Calculated properties

| compound | space group | system | theory | remark | result |
|---|---|---|---|---|---|
| AlNbO4 | C2/c | (010) surface, 10.1 Å film | HSE06 | - | mean distance to the closest neighbouring atom 1.824 Å; separation of the film's two opposite outermost atomic planes 9.406 Å; minimum interatomic distance 1.734 Å |
| Y4AgAl3 | P4/mmm | (110) surface, 12.6 Å film | r²SCAN | - | mean distance to the closest neighbouring atom 3.065 Å; separation of the film's two opposite outermost atomic planes 10.51 Å; minimum interatomic distance 2.962 Å |
| Y2ZrP3 | I4/mmm | (100) surface, 3.9 Å thin film | r²SCAN | - | mean distance to the closest neighbouring atom 2.603 Å; separation of the film's two opposite outermost atomic planes 2.778 Å; minimum interatomic distance 2.503 Å |
| LaPtBN | P4/nmm | (100) surface, 5.7 Å thin film | r²SCAN | - | mean distance to the closest neighbouring atom 1.867 Å; separation of the film's two opposite outermost atomic planes 4.087 Å; minimum interatomic distance 1.389 Å |
| YBiO3 | R3c | - | r²SCAN | doubtful | mean distance to the closest neighbouring atom 2.229 Å; mean separation ⟨d⟩ between bismuth and its 6 closest neighbors 2.420 Å |
| PtAu2 | P-3m1 | (11-20) surface, 4.3 Å film | r²SCAN | - | mean distance to the closest neighbouring atom 2.748 Å; separation of the film's two opposite outermost atomic planes 2.846 Å; minimum interatomic distance 2.512 Å |
| Mn4GaC2As | P-6m2 | (11-20) surface, 4.4 Å thin film | PBEsol | - | mean distance to the closest neighbouring atom 2.033 Å; separation of the film's two opposite outermost atomic planes 3.785 Å; minimum interatomic distance 1.845 Å |
| YAuBi2 | - | film with its surfaces parallel to the (101) planes, thickness ≈ 8 Å, indexed as {112} in the underlying tetragonal cell, P substituted for the outermost Bi | PBEsol | - | mean distance to the closest neighbouring atom 2.840 Å; geometric thickness (center to center of the outermost atoms) 6.342 Å; distance from a substituent to the closest unsubstituted atom of the slab 2.471 Å |
| Tl2TiO3 | Pnma | (100) surface, 12.6 Å film | r²SCAN | - | mean distance to the closest neighbouring atom 2.040 Å; separation of the film's two opposite outermost atomic planes 11.84 Å; minimum interatomic distance 1.796 Å |
| Ga3Al2N2Sb3 | Cm | (010) surface, 5.7 Å thin film | r²SCAN | - | mean distance to the closest neighbouring atom 2.186 Å; separation of the film's two opposite outermost atomic planes 4.950 Å; minimum interatomic distance 1.825 Å |
| Co2CuAl3 | P4/mmm | (101) surface, 8.1 Å thin film | PBEsol | - | mean distance to the closest neighbouring atom 2.423 Å; separation of the film's two opposite outermost atomic planes 7.016 Å; minimum interatomic distance 2.345 Å |
| Ga4Se3S | C2/m | two-dimensional (2D) nanosheet, 2-layer-thick film | r2SCAN+D3(BJ) | - | mean distance to the closest neighbouring atom 2.406 Å; geometric thickness (center to center of the outermost atoms) 12.90 Å; mean interlayer d-spacing 8.076 Å |
| Li2PtO3 (lithium platinate) | C2/m | (010) surface, 9.0 Å thin film | r²SCAN | - | mean distance to the closest neighbouring atom 1.979 Å; separation of the film's two opposite outermost atomic planes 7.844 Å; minimum interatomic distance 1.847 Å |
| MgSnP | - | film with its surfaces parallel to the (100) planes, around 9 Å in thickness, indices relative to the ordered structure's axes, outermost Mg exchanged for Cd | PBEsol | - | mean distance to the closest neighbouring atom 2.500 Å; geometric thickness (center to center of the outermost atoms) 7.080 Å; distance from a substituent to the closest unsubstituted atom of the slab 2.453 Å |
| CoNiSi | Pnma | (001) surface, 7.0 Å thin film | PBEsol | - | mean distance to the closest neighbouring atom 2.262 Å; separation of the film's two opposite outermost atomic planes 5.819 Å; minimum interatomic distance 2.190 Å |
| Au3Ag2In2 | C2/m | (110) surface, 7.6 Å thin film | PBEsol | - | mean distance to the closest neighbouring atom 2.757 Å; separation of the film's two opposite outermost atomic planes 6.664 Å; minimum interatomic distance 2.731 Å |
| rutile chromium dioxide | P42/mnm | (100) surface, 6.6 Å thin film | r²SCAN | - | mean distance to the closest neighbouring atom 1.838 Å; separation of the film's two opposite outermost atomic planes 6.187 Å; minimum interatomic distance 1.794 Å |
| Po | R-3m | (10-11) surface, 13.1 Å film | PBEsol | - | mean distance to the closest neighbouring atom 3.226 Å; separation of the film's two opposite outermost atomic planes 9.710 Å; minimum interatomic distance 3.181 Å |
| Y2BiSbO8 | Cmmm | (010) surface, 10.8 Å thin film | HSE06 | - | mean distance to the closest neighbouring atom 2.049 Å; separation of the film's two opposite outermost atomic planes 9.845 Å; minimum interatomic distance 1.923 Å |
| Ti4NiZn | P4/mmm | (110) surface, 4.2 Å film | r²SCAN | - | mean distance to the closest neighbouring atom 2.505 Å; separation of the film's two opposite outermost atomic planes 3.170 Å; minimum interatomic distance 2.343 Å |
| K2YO6I | Fm-3m | (110) surface, 8.7 Å thin film | HSE06 | - | mean distance to the closest neighbouring atom 2.049 Å; separation of the film's two opposite outermost atomic planes 8.369 Å; minimum interatomic distance 1.793 Å |
| KPtF6 (potassium hexafluoroplatinate(V)) | R-3 | (11-20) surface, 3.7 Å thin film | r²SCAN | - | mean distance to the closest neighbouring atom 1.998 Å; separation of the film's two opposite outermost atomic planes 2.675 Å; minimum interatomic distance 1.904 Å |
| BiGaTeO6 | P312 | (11-20) surface, 10.4 Å thin film | HSE06 | - | mean distance to the closest neighbouring atom 1.926 Å; separation of the film's two opposite outermost atomic planes 9.635 Å; minimum interatomic distance 1.821 Å |
| In3Se | R-3m | (11-20) surface, 7.8 Å thin film | PBEsol | - | mean distance to the closest neighbouring atom 2.861 Å; separation of the film's two opposite outermost atomic planes 6.175 Å; minimum interatomic distance 2.740 Å |
| NbCoGe | Pnma | (010) surface, 7.4 Å thin film | r²SCAN | - | mean distance to the closest neighbouring atom 2.384 Å; separation of the film's two opposite outermost atomic planes 6.149 Å; minimum interatomic distance 2.314 Å |
| ZrAu2Ga | - | film with its surfaces parallel to the (110) planes, roughly 9 Å in thickness, outermost Au sites occupied by Ag | PBEsol | - | mean distance to the closest neighbouring atom 2.815 Å; geometric thickness (center to center of the outermost atoms) 7.730 Å; distance from a substituent to the closest unsubstituted atom of the slab 2.872 Å |
| Ti2Cr2CN3 | R-3m | (11-20) surface, 7.4 Å thin film | PBEsol | doubtful | mean distance to the closest neighbouring atom 1.959 Å; separation of the film's two opposite outermost atomic planes 6.018 Å; minimum interatomic distance 1.867 Å |
| TaMo | C2/m | (010) surface, 4.5 Å film | r²SCAN | - | mean distance to the closest neighbouring atom 2.582 Å; separation of the film's two opposite outermost atomic planes 2.160 Å; minimum interatomic distance 2.510 Å |
| Ba3SnCl2 | - | (010) film, about 10 Å thick (on the ordered crystal's own axes), with Pb for the outermost Ba | PBEsol | - | mean distance to the closest neighbouring atom 3.002 Å; geometric thickness (center to center of the outermost atoms) 7.519 Å; distance from a substituent to the closest unsubstituted atom of the slab 2.870 Å |
| CaMn2Bi2 | P21/m | (010) surface, 4.0 Å thin film | PBEsol | not the ground state | mean distance to the closest neighbouring atom 2.774 Å; separation of the film's two opposite outermost atomic planes 2.865 Å; minimum interatomic distance 2.574 Å |
| Ba2CaWO6 (barium calcium tungstate) | C2/m | (010) surface, 5.9 Å thin film | r²SCAN | - | mean distance to the closest neighbouring atom 2.105 Å; separation of the film's two opposite outermost atomic planes 5.083 Å; minimum interatomic distance 1.812 Å |
| PtNiCu3 | Imm2 | (110) surface, 4.2 Å thin film | r²SCAN | - | mean distance to the closest neighbouring atom 2.482 Å; separation of the film's two opposite outermost atomic planes 2.182 Å; minimum interatomic distance 2.390 Å |